Computed values

Task: estimate the HSE06 result for tetragonal Ru$_4$CuGa$_5$ [P4/mmm].
Answer: average volume per atom 13.5 Å^3/atom

Task: estimate the r2SCAN result for IrCu7 [P-6m2].
Answer: average volume per atom 13.2 Å^3/atom

Q: What does vdW-DF3-opt2 give for rhombohedral SrTiH$_4$ [R-3m] (at a pressure of 6 GPa)?
A: The average volume per atom is 9.8 Å^3/atom.

Q: What does r2SCAN give for trigonal BaZn$_2$Bi$_2$ [P-3m1]?
A: The average volume per atom is 31.2 Å^3/atom.

Task: estimate the PET-MAD-S 1.6 (machine-learned potential) result for monoclinic Sr$_3$WSe$_6$ [C2/m].
Answer: average volume per atom 29.0 Å^3/atom

Q: What does vdW-DF2 give for BaRhCoSnSi [Imm2]?
A: The average volume per atom is 24.2 Å^3/atom.

Q: What does TM give for D022 NbAl3 [I4/mmm]?
A: The average volume per atom is 15.6 Å^3/atom.

Q: What does r2SCAN give for tetragonal TaMnIr$_6$ [P4/mmm] (remark: doubtful)?
A: The average volume per atom is 14.5 Å^3/atom.

Q: What does SOGGA give for cubic TaCo [Pm-3m] (-3% isotropic strain within the (001) plane) (remark: not the ground state)?
A: The average volume per atom is 13.9 Å^3/atom.

Task: estimate the PBEsol result for monoclinic BaLaFeBiO$_6$ [Cm].
Answer: average volume per atom 14.0 Å^3/atom

Q: What does r2SCAN-L give for tetragonal InGaAlAs$_3$ [I4mm]?
A: The average volume per atom is 21.8 Å^3/atom.

Q: What does PBEsol give for orthorhombic TaMoIr$_2$Co$_4$ [Cmmm] (-1.5% uniaxial deformation along [001])?
A: The average volume per atom is 12.4 Å^3/atom.

Task: estimate the PBEsol result for hexagonal Zr$_3$NiGa$_2$Al$_3$ [P-62m].
Answer: average volume per atom 16.7 Å^3/atom

Q: What does r2SCAN give for orthorhombic CoPt$_3$Ni$_4$ [Imm2] (+2% isotropic strain within the (100) plane)?
A: The average volume per atom is 12.7 Å^3/atom.

Task: estimate the N12 result for ordered Cu2CdGeSe0.5S0.5Te3 [No. 8] (biaxially strained by -1.5% in the (001) plane).
Answer: average volume per atom 25.9 Å^3/atom

Task: estimate the r2SCAN+D3(BJ) result for trigonal SnPt$_2$SSe$_5$ [P3m1] (+1% isotropic strain within the (0001) plane).
Answer: average volume per atom 22.4 Å^3/atom

Task: estimate the MACE-MPA-0 (machine-learned potential) result for orthorhombic PbCuPt$_2$O$_6$ [Cmmm].
Answer: average volume per atom 12.7 Å^3/atom

Task: estimate the PBEsol result for NaAu3HfTe4 [P-43m].
Answer: average volume per atom 30.1 Å^3/atom

Q: What does PBEsol give for Ca2BiTaO6 [C2/m]?
A: The average volume per atom is 13.8 Å^3/atom.

Task: estimate the PBEsol result for triclinic Cu$_4$Ag$_2$Al$_9$ [P-1].
Answer: average volume per atom 14.7 Å^3/atom

Task: estimate the HSE06 result for MgCd4S4Te [R3m] (-1.2% uniaxial strain along [0001]).
Answer: average volume per atom 26.5 Å^3/atom

Task: estimate the HSE06 result for CuInSi2O6 [R3] (-0.5% biaxial strain in the (0001) plane).
Answer: average volume per atom 9.7 Å^3/atom

Task: estimate the LDA result for NiAu [R-3m].
Answer: average volume per atom 13.7 Å^3/atom

Q: What does HSEsol give for rhombohedral Pd$_3$Cu$_2$In$_2$ [R-3m] (+0.5% isotropic strain within the (0001) plane)?
A: The average volume per atom is 15.6 Å^3/atom.

Task: estimate the rVV10 result for monoclinic Sc$_2$BiSbSe$_6$ [Cm].
Answer: average volume per atom 26.8 Å^3/atom

Q: What does SevenNet-0 (machine-learned potential) give for InTiTe2 [P4/mmm]?
A: The average volume per atom is 27.5 Å^3/atom.

Q: What does r2SCAN give for LiBrF6 [R-3m]?
A: The average volume per atom is 14.9 Å^3/atom.

Q: What does rVV10 give for orthorhombic Zr$_2$S$_3$Se [Fmm2]?
A: The average volume per atom is 19.5 Å^3/atom.

Q: What does HSE06 give for monoclinic YNaGe$_2$S$_4$ [P2/m]?
A: The average volume per atom is 21.1 Å^3/atom.

Q: What does PBEsol give for ScWMo4 [C2/m]?
A: The average volume per atom is 15.9 Å^3/atom.

Task: estimate the HSE06 result for tetragonal Pb$_4$SnS$_3$Se$_2$ [I4/mmm] (-1% uniaxial deformation along [110]).
Answer: average volume per atom 27.1 Å^3/atom

Task: estimate the optPBE-vdW result for tetragonal FeCo$_2$Sn [P4/mmm] (-0.8% isotropic strain within the (001) plane).
Answer: average volume per atom 13.5 Å^3/atom